Simulation summary

1. S$_5$SeSn$_3$ (P31m, trigonal), nanosheet, thickness of 2 layers: HISS (remark: doubtful) electron affinity χ 4.89 eV
2. CCr$_2$LaSi$_2$ (P4/mmm, tetragonal), Sb$_{Cr}$, substituted fraction x = 1/8: r2SCAN average DOS within approximately ±0.4 eV of the Fermi level 0.480 states/eV per atom, spin polarization near E$_F$ 7.57 %, net spin magnetization integrated over the cell 8.696 μB, largest on-site spin moment 1.963 μB